[HSE06-D3(BJ) on r2SCAN+rVV10 geometries] SnSSe on ZrS2 with the S plane at the interface (S-Sn-Se upward), sliding from AbC AbC to AbC BcA stacking, sites lettered from the bottom, anions in capitals, strained to a common lattice (remark: not checked against measurements): change in the electrostatic potential step (top vacuum minus bottom vacuum) = -5.5 mV, switchable 2D polarisation (half the magnitude of the change in vertical dipole per unit area) = 0.024 pC/m
[LAK on r2SCAN geometries] InGaZnO4 (R3m) with [W_Ga] = 7.7×10²⁰ cm⁻³ (6.25% of all Ga sites), crystal with Ga and Zn in separate layers, periodic array of neutral dopants, at the undoped r2SCAN lattice, site symmetry 3m, no spin-orbit coupling (remark: the same calculation in HSE06 missed its lab check; another form is close in energy, and other methods may prefer it): optical band gap widening of the undoped host with the same number of electrons in the rigid-band model = 0.979 eV, electron effective mass from the plasma frequency (undoped host, rigid bands, same n) = 0.394 m_0, unscreened plasma frequency ħω_p (rigid-band model of the undoped host, same electron density) = 1.64 eV
[optB88-vdW on rev-vdW-DF2 geometries] bare tetragonal SrTiO3(001), SrO-ended, ordered monolayer of the alcohol C12H26O (R-OH → RO* + H*, R = dodecyl, H* on a surface anion), 3.3 molecules per nm², 1 per cell (remark: this kind of calculation missed its lab check; such changes were mostly too negative): work function shift ΔΦ on coating (vacuum-level step, excluding band bending) = 1.25 eV
[r²SCAN] amorphous InZnO_x (In/Zn = 1/2), Zn atom (bonded to 4 O at 1.87 to 2.13 Å), defect-free, quenched sample 6 (remark: such values missed their lab check; a learned potential made the glass): ⁶⁷Zn quadrupolar coupling constant C_Q = -26.4 MHz, electric field gradient asymmetry parameter = 0.25
[r²SCAN] GaSb (F-43m), in biaxial tension in (100), equal strains in the plane, free along its normal: d(Ga–Sb) of the most stretched bond at biaxial strain ε = 0% = 2.657 angstrom, d(Ga–Sb) of the most stretched bond at biaxial strain ε = 0.8% = 2.665 angstrom, d(Ga–Sb) of the most stretched bond at biaxial strain ε = 2% = 2.677 angstrom, d(Ga–Sb) of the most stretched bond at biaxial strain ε = 4% = 2.698 angstrom, d(Ga–Sb) of the most stretched bond at biaxial strain ε = 6% = 2.719 angstrom, d(Ga–Sb) of the most stretched bond at biaxial strain ε = 8% = 2.741 angstrom
[RPBE ΔSCF on r2SCAN+rVV10 geometries] bare (111)-oriented rhodium surface, C atom (in CH3; bonded to 3 H, and to 3 Rh of the surface; one of 2 alike) of the adsorbed product of the step AlMe2* → AlMe* + Me* (earlier: AlMe3 monomer dissociates at its bond to Me), coverage 1.01 per nm² (remark: its lab check passed, but had no case like this; the product may have lower forms): BE(C 1s) relative to the Fermi edge with single-line experimental calibration = 284.12 eV
[HSE] h-BN, B-site C (C(B)), net spin 0 μB at charge +1 and 1 μB at charge 0 (remark: such energies were too low in their lab check): Eem^vert (e⁻ capture, initial q = +1) = 1.49 eV, vertical photoionisation energy for electron release from charge state 0 = 2.50 eV, vertical PL energy, valence band hole captured by the defect at q = 0 = 3.04 eV, E_abs for hole photoemission to the valence band from q = +1 (vertical) = 4.05 eV
[PBE0-D3(BJ)//ωB97X-D3(BJ)] gas-phase dissociation SbMe2(tBu) → SbMe(tBu) + CH3 (remark: not checked against measurements): ΔE_diss(0 K) = 2.47 eV
[PBEsol on HSE06 geometries] Ga1 N1, pair made of Ga-site Ca and Ga-site Si (Ca(Ga)–Si(Ga)), charge +1, spin 1/2, about C1 symmetry, nucleus: Ga with 4 N at 1.93 to 1.96 Å, 1.96 Å from the atom with the most spin: ⁶⁹Ga quadrupole coupling constant = 14.2 MHz, N↑ − N↓ in the atom's Voronoi cell = -0.002 electrons
[optB88-vdW//rev-vdW-DF2] Mo(NH3)(CO)5* → Mo(NH2)(CO)5* + H* on the Mo/N-terminated β-Mo2N(001) surface (remark: the same calculation in rev-vdW-DF2 missed its lab check; only an estimate, as no saddle converged): Ea from the adsorbed reactant = 2.24 eV
[r²SCAN] zincblende SiGe, pair made of Ge-site B and Si-site P (B(Ge)–P(Si)), an ordered alloy, charge 0, C3v symmetry, local vibrational mode: the 4th highest of 5, 2-fold degenerate, in a phonon gap (remark: its lab check passed, but had no case like this): vibrational frequency in the harmonic approximation = 284 cm-1, harmonic wavenumber ν̃ after ¹¹B → ¹⁰B isotope substitution of the defect boron atom = 285 cm-1
[ωB97X-D3(BJ)] TS for the homogeneous vapor-phase exchange of ligands that converts GeCl4 and BBr3 into GeBrCl3 and BBr2Cl, singlet path: d(Ge–Cl) of the breaking bond = 2.39 angstrom, MBO of the breaking Ge–Cl bond = 0.58, d(B–Br) of the breaking bond = 2.08 angstrom, MBO of the breaking B–Br bond = 0.89, distance between the Ge and Br atoms of the bond being made = 2.56 angstrom, MBO of the forming Ge–Br bond = 0.58
[HSE] β-Ga2O3 (C2/m), Be on Ga's site next to Zn on Ga's site, in its lowest form at each charge (remark: the pair may not be bound; not checked against measurements): lowest principal value of the force dipole tensor at defect charge q = -2, Fermi level at the top of the valence band (positive when it dilates the crystal) = -3.7 eV, intermediate principal component of the defect elastic dipole in charge state -2, Fermi energy at the valence-band maximum, positive for a defect that expands the host = -3.3 eV, P_max(q = -2, EF = E_VBM), largest eigenvalue of the elastic dipole tensor (positive = expansion) = -1.2 eV
[LAK on r2SCAN geometries] amorphous InGaO_x (In/Ga = 1/1), In atom (bonded to 5 O; 3.38 Å from the defect) at an O vacancy with one H 2.1 Å away (charge -1; as H on metal; the missing O was bonded to 2 In and 1 Ga; the metals nearest to the vacant site are Ga at 1.6 Å, In at 2.0 Å, In at 2.2 Å, In at 3.7 Å and Ga at 3.7 Å) (remark: such values missed their lab check, which had only other elements; a learned potential made the glass; it may ionize in a larger cell; metals trap two of the electrons, and in HSE06 such forms are almost never as stable as charge +1): ¹¹⁵In NMR quadrupolar coupling parameter C_Q = 173 MHz
[HSE06 + one-dimensional multiphonon theory] Hf1 O4 Zr1 (Pc), pair made of O-site C and H at an interstitial site (C(O)–H(i)), on the O site with 2 Hf + 2 Zr neighbours at a mean 2.19 Å, net spin 1 μB at charge 0 and 0 μB at charge -1, in a metastable form at charge 0 (remark: one charge is never the lowest (negative U); such values missed their lab check badly, and real capture can be far faster): direct nonradiative multiphonon electron capture cross section at T = 300 K, initial charge state 0 = 2.9e-24 cm², direct nonradiative multiphonon electron capture cross section at T = 450 K, initial charge state 0 = 8.6e-23 cm², electron capture coefficient Cn at 300 K by direct multiphonon capture, initial charge state 0 = 2.6e-17 cm³/s, Ea of the electron capture cross section around 300 K, defect initially in charge state 0 = 0.19 eV
[PBEsol ΔSCF on r2SCAN+rVV10 geometries] Ir(111), with a quarter layer of O in fcc hollows (2×2), surface Ir atom (bonded to O and 9 Ir, and to Br of the adsorbate; 1.1 Å below the adsorbate-free surface's top heavy atom) beside intact adsorbed SiBr4, coverage 0.98 per nm² (remark: its lab check passed, but had no case like this; at best metastable, as a reacted form is lower): BE(Ir 4f7/2) relative to the Fermi edge with single-line experimental calibration = 60.76 eV, ΔBE(Ir 4f7/2) vs. the substrate peak = -0.05 eV
[DD-PBE0 on HSE06 geometries] monoclinic HfO2, pair made of Hf-site Nb and O-site S (Nb(Hf)–S(O)), charge 0, spin 1/2, on the O site with 3 Hf at a mean 2.08 Å, about C1 symmetry, nucleus: Hf with 7 O at 2.04 to 2.25 Å, 3.35 Å from the atom with the most spin: N↑ − N↓ in the atom's Voronoi cell = 0.005 electrons
[ωB97M-V//ωB97X-D3(BJ)] gas-phase abstraction Ta((CH3)3CN)(N(CH3)2)3 + CH3 → Ta((CH3)3CN)(CH3NCH2)(N(CH3)2)2 + CH4 (remark: this method missed its lab check on activation energies): 298 K activation enthalpy for the doublet channel measured from the separated-reactant asymptote = 34.5 kJ/mol
[harmonic transition-state theory on RPBE//rev-vdW-DF2] NiCl2* + H* -> NiCl* + HCl* on Ni (111) (remark: the saddle is only one stage's, and another may be higher; DFT didn't follow the whole path): log10 k_fwd (s⁻¹ per site, unit coverages) at 200 °C = -1.3, log10 k_fwd (s⁻¹ per site, unit coverages) at 300 °C = 1.8, log10 k_fwd (s⁻¹ per site, unit coverages) at 400 °C = 3.9, log10(k_rev/s⁻¹) at 300 °C, per site at unit coverages = 13.1
[RPBE] diffusion of the pair of substitutional Mg and a vacancy on Cu sites along the (211) twin boundary in θ-CuAl2 (remark: not checked against measurements; the defect's lowest form includes an antisite, and might come apart): segregation energy referenced to the identical defect in bulk CuAl2 (negative values favor segregation) = -0.83 eV
[r2SCAN on r2SCAN+rVV10 geometries] amorphous Al2O3 with 7.2 OH per nm², intact adsorbed SiH2(NEt2)2, coverage 0.45 per nm² (remark: one small patch, and a learned potential made the glass; the surface is metastable, as it has a lower form): adsorbate-induced VL shift vs. the surface before adsorption = -0.51 eV
[ωB97X-D3(BJ)] precursor complex for the gas-phase TiBr4 + SiHCl → Ti(SiHBrCl)Br3 insertion, singlet: ΔS with respect to the free reactants at 298 K and 1 bar = -153.0 J/(mol K), Ti···H separation in the additional bonding contact between the reactants = 1.90 angstrom, Ti-H Mayer bond order (extra bond between the reactants) = 0.36, total Hirshfeld charge of the reactant 1 fragment = 0.06 e
[r²SCAN] Ru (P6_3/mmc), brittle cleavage along a (0001) sheet of Fe solutes occupying Ru lattice sites, 3.95 Fe per nm² or 1 per 4 primitive cells of the plane, neutral cell, cut between atomic planes 2.13 Å apart, with Fe on the relaxed surface after cleaving: net Bader charge of iron = 0.47 e, closest Fe-Ru contact = 2.59 angstrom, height h_Fe above the highest host surface atom = 0.03 angstrom, local magnetic moment on Fe = 3.12 μB
[LAK on r2SCAN geometries] amorphous GaZnO_x (Ga/Zn = 1/1), Ga atom (bonded to 4 O; 3.40 Å from the defect) at an O vacancy (charge 0; the missing O was bonded to 1 Ga and 2 Zn; nearest metals Ga at 1.4 Å, Zn at 1.5 Å, Zn at 1.8 Å, Ga at 3.3 Å and Ga at 3.4 Å) (remark: such values missed their lab check; a learned potential made the glass): ⁷¹Ga quadrupole coupling constant (C_Q) = 13.4 MHz
[RPBE on rescaled rev-vdW-DF2 geometries] zirconium replacing one host atom in the outermost plane of the aluminum (111) surface (remark: the same calculation in rev-vdW-DF2 missed its lab check on pure metals): substitution energy of Zr for Al relative to bulk Zr and bulk Al = -0.89 eV, segregation energy E_seg with respect to the same type of site at a depth of 4.7 Å (negative if this site is favoured) = 0.42 eV
[rev-vdW-DF2] N(CH3)2 elimination from Al(N(CH3)2)3* to Al(N(CH3)2)2* + N(CH3)2* on Al/Sc-terminated Al3Sc(111) with a Cl precoverage of 6.9 per nm², 2.03 nm² cell (remark: this method missed its lab check on clean surfaces' barriers): transition-state energy referenced to the vapor-phase reactant = -0.63 eV, transition-state energy relative to that on the clean surface, both referenced to the gas phase = 0.91 eV
[DD-RSH-CAM] zincblende ZnS, Zn-site Sc (Sc(Zn)): closest scandium–sulfur distance, charge state +1 = 2.41 angstrom, off-centre displacement of the Sc atom at charge +1 = 0.06 angstrom, closest scandium–sulfur distance, charge state 0 = 2.47 angstrom, off-centre displacement of the Sc atom at charge 0 = 0.03 angstrom
[r²SCAN] cubic Sc2O3 (Ia-3), O-site Br (Br(O)): closest bromine–oxygen distance, charge state +5 = 1.75 angstrom, off-centre displacement of the Br atom at charge +5 = 1.81 angstrom, closest bromine–oxygen distance, charge state +2 = 2.35 angstrom, off-centre displacement of the Br atom at charge +2 = 0.54 angstrom, closest bromine–scandium distance, charge state 0 = 2.42 angstrom, off-centre displacement of the Br atom at charge 0 = 0.37 angstrom
[HSE] interstitial O near the interface of Hf0.5Zr0.5O2/SiO2 on Si(001), 0.7 Å into the amorphous SiO2 from interface 2, the first interface of SiO2 with Hf0.5Zr0.5O2, bonded to 1 Hf + 2 Zr at charge 0, bonded to 1 Hf + 2 Si at charge -2 (remark: one site in one model; a metastable level; the defect moves or rebonds away from this site; its depth differs with its charge; this method missed its lab check; includes rebonding): ΔQ (0/-1) = 17.8 amu^½ Å
[HSE06 ΔSCF] amorphous SiO2/amorphous InGaZnO4 heterostructure, Zn atom (bonded to 4 O at 1.88 to 2.05 Å; 2.5 Å from the defect's centre; 0.6 Å into the amorphous InGaZnO4 from the interface) at interstitial H (charge +1; 0.6 Å into the amorphous SiO2 from the interface) in a stack (remark: atoms' shifts narrowly missed their lab check; one small model of the interface): Zn 2p XPS peak shift toward higher binding energy from the average position inside the amorphous InGaZnO4 before the defect is introduced = 1.02 eV
[ωB97X-D3(BJ)] gaseous NbF4(OtBu)⁺, doublet, in loosely held pieces, cation of: (tert-butoxo)tetrafluoroniobium: distance between the closest pair of niobium and fluorine atoms = 1.842 angstrom, r(Nb-O) = 4.002 angstrom
[DD-PBE0 on HSE06 geometries] cubic Y2O3 (Ia-3), Y-site Ti (Ti(Y)), charge +2, spin 1/2, on the Y site with 6 O at a mean 2.28 Å, about C1 symmetry, nucleus: Ti with 5 O at 1.85 to 2.13 Å, part of the defect, 2.93 Å from the atom with the most spin: N↑ − N↓ in the atom's Voronoi cell = -0.015 electrons